Computed values

Within rev-vdW-DF2//r²SCAN+rVV10, the reaction Hf(NMe2)4 → Hf(NMe2)3* + NMe2* (Hf(NMe2)4 = tetrakis(dimethylamido)hafnium) at a full inhibitor layer of p-toluidine (bound by toluidine → C7H8N* + ½ H2; 2.0 per nm²) on W (110), bare (slab cell with a surface area of 1.48 nm²) (remark: not checked against measurements; an unconfirmed saddle; the inhibitors move aside, over an unknown barrier) is found to have a transition-state level, with the zero of energy at the separated reactants of 1.46 eV, an activation barrier from the adsorbed state of 2.29 eV and a shift of the transition-state energy by the inhibitor, inhibited less uninhibited surface, each at its best site of 4.47 eV.

The reaction O-H* + TiBr4 → O-TiBr3* + HBr at a full inhibitor layer of (dimethylamino)trimethylsilane (bound by SiMe3(NMe2) + H* → SiC3H9* + C2H7N; 0.7 per nm²) on SiOCH model surface of methylated a-SiO$_2$ (2.8 Si-CH$_3$/nm², 1.4 OH/nm²) (slab cell with a surface area of 1.45 nm²) was studied in optB88-vdW//r²SCAN+rVV10 (remark: not checked against measurements; one patch of a glass that a learned potential made; the slab may have a lower form), where its transition-state level, with the zero of energy at the separated reactants equals 0.35 eV, its activation barrier from the adsorbed state equals 1.04 eV, its shift of the transition-state energy by the inhibitor, inhibited less uninhibited surface, each at its best site equals 0.51 eV, its energy change of reaction from isolated reactants to adsorbed products equals -0.19 eV and its reaction energy from the separated reactants to the separated products equals 0.31 eV.

The reaction [C5H7O2]* + HfCl4 → Cl* + [C5H7O2]HfCl3* at a full inhibitor layer of acetylacetone (enol) (bound by Hacac + OH* → C5H7O2* + H2O; 3.3 per nm²) on amorphous HfO2 with 6.7 OH per nm² (1.19 nm² cell) was studied in r²SCAN+rVV10 (remark: not checked against measurements; one patch of a glass that a learned potential made; the top may be a constrained point on the way into the layer), where its transition-state level, with the zero of energy at the separated reactants equals -0.52 eV.

Within optB88-vdW//r²SCAN+rVV10, the reaction HfCp(NMe2)3 → Hf(C5H5)(NMe2)2* + NMe2* (HfCp(NMe2)3 = (cyclopentadienyl)tris(dimethylamido)hafnium) at a full inhibitor layer of hexafluoroacetylacetone (enol) (bound by Hhfac → C5HO2F6* + ½ H2; 2.5 per nm²) on Ru (0001), bare (slab cell with a surface area of 1.57 nm²) (remark: not checked against measurements; from a constrained structure, not a true saddle; the inhibitors move aside, over an unknown barrier) is found to have a transition-state level, with the zero of energy at the separated reactants of 1.75 eV, an activation barrier from the adsorbed state of 2.80 eV and a shift of the transition-state energy by the inhibitor, inhibited less uninhibited surface, each at its best site of 3.46 eV.

The reaction Ta-O + H2O → Ta-OH + H-O of one molecule with one Ta-O bond in Ta$_2$O$_5$ (amorphous) (one bond selected for low E$_{product}$, r = 1.92 Å, θ(Ta–O–Ta) = 143°, nearest neighbors of attacked Ta: 6 O, of leaving O: 2 Ta) was studied in rev-vdW-DF2 on r²SCAN+rVV10 geometries (remark: barely checked against measurements; a learned potential made the glass; probably about 0.2 eV too low, to judge by coupled cluster on molecules; the search is unsure in glasses with a metal; the attacked bond doesn't fully break), where its transition state energy E$_{TS}$ (referenced to the free gas and pristine glass) equals 0.52 eV.

The reaction Si-CH3 + HCl → Si-Cl + CH4 of one molecule with one Si-CH3 bond in porous organosilicate glass (SiCOH) with two methyl groups to three Si (modelled as Si27C18O45H54) (lowest found in a search over such bonds) was studied in rev-vdW-DF2 on r²SCAN+rVV10 geometries (remark: barely checked against measurements; the glass is a bond-switching model; probably about 0.2 eV too low, to judge by coupled cluster on molecules), where its transition state energy E$_{TS}$ (referenced to the free gas and pristine glass) equals 1.43 eV.

Within optB88-vdW//r²SCAN+rVV10, the reaction O-H* + AlMe3 → O-AlMe2* + CH4 (AlMe3 = trimethylaluminium) at a full inhibitor layer of bis(dimethylamino)dimethylsilane (bound by SiMe2(NMe2)2 + H* → SiC4H12N* + C2H7N; 1.8 per nm²), less one molecule per cell, on a-Al$_2$O$_3$ slab with 7.2 surface OH per nm² (slab cell with a surface area of 1.11 nm²) (remark: not checked against measurements; one patch of a glass that a learned potential made; the slab has a lower form) is found to have a transition-state level, with the zero of energy at the separated reactants of -0.95 eV, an activation barrier from the adsorbed state of 0.80 eV, a shift of the transition-state energy by the inhibitor, inhibited less uninhibited surface, each at its best site of 0.53 eV, an energy change of reaction from isolated reactants to adsorbed products of -3.01 eV and a reaction energy from the separated reactants to the separated products of -2.67 eV.

The reaction Si-O + H2O → Si-OH + H-O of one molecule with one Si-O bond in organosilicate glass (SiCOH) with CH3/Si = 1 (Si$_{22}$C$_{22}$O$_{33}$H$_{66}$ model) (scissile bond of 1.62 Å chosen to give a low-energy transition structure, attacked Si center bearing 3 O and 1 C, departing O 2-fold coordinated by Si with a bond angle of 152°) was studied in PBE0-D3(BJ) on r²SCAN+rVV10 geometries (remark: barely checked against measurements; the glass is a bond-switching model; probably about 0.2 eV too low, to judge by coupled cluster on molecules), where its transition state energy E$_{TS}$ (referenced to the free gas and pristine glass) equals 1.12 eV and its reaction barrier measured from the molecule's most stable state beside the bond equals 1.26 eV.

Within r²SCAN+rVV10, the reaction [C2H5O]* + Mo(PhEt)2 → [C2H5O]Mo(PhEt)* + PhEt (Mo(PhEt)2 = bis(ethylbenzene)molybdenum) at a full inhibitor layer of ethanol (bound by EtOH → C2H5O* + ½ H2; 6.7 per nm²) on bare TiN(100) surface (slab cell with a surface area of 1.78 nm²) (remark: not checked against measurements; from a constrained structure, not a true saddle) is found to have a transition-state level, with the zero of energy at the separated reactants of 2.71 eV.

Within HSE06-D3(BJ)//r²SCAN+rVV10, the reaction N-[C3H7Cl2Si]* + Hf(NMe2)4 → N-Hf(NMe2)3* + [C3H7Cl2Si]NMe2 (Hf(NMe2)4 = tetrakis(dimethylamido)hafnium) at a full inhibitor layer of trichloro(propyl)silane (bound by Si(nPr)Cl3 + H* → SiC3H7Cl2* + HCl; 2.6 per nm²) on amorphous Si3N4 with 4.3 NH2 and 4.3 NH per nm² (1.16 nm² cell) (remark: not checked against measurements; from a constrained structure, not a true saddle; its edge-sharing tetrahedra may be unusually reactive; one patch of a glass that a learned potential made; the slab has a lower form) is found to have a transition-state level, with the zero of energy at the separated reactants of 5.10 eV and an activation barrier from the adsorbed state of 5.93 eV.

The reaction Mo(C6H6)2 → Mo(C6H6)* + C6H6 on amorphous WO$_3$ with 4.1 OH/nm² (model of the native oxide on W) (slab cell with a surface area of 1.46 nm²) was studied in optB88-vdW//r²SCAN+rVV10 (remark: r2SCAN+rVV10 missed its lab check on barriers; a lower path may exist; a structure isn't fully relaxed; from a constrained structure, not a true saddle; may be too low, as electrons probably enter the slab's coarsely sampled conduction band; one patch of a glass that a learned potential made), where its transition-state level, with the zero of energy at the separated reactants equals -0.59 eV.

The reaction [C4H9S]* + Hf(NMe2)4 → NMe2* + [C4H9S]Hf(NMe2)3 (Hf(NMe2)4 = tetrakis(dimethylamido)hafnium) at a full inhibitor layer of butanethiol (bound by BuSH + OH* → C4H9S* + H2O; 5.7 per nm²) on native oxide of Co metal (wurtzite CoO(0001) model, 5.7 bridging OH groups per nm²) (slab cell with a surface area of 1.40 nm²) was studied in optB88-vdW//r²SCAN+rVV10 (remark: not checked against measurements; from a constrained structure, not a true saddle; this method nearly closes the oxide's gap), where its transition-state level, with the zero of energy at the separated reactants equals 7.67 eV and its activation barrier from the adsorbed state equals 8.45 eV.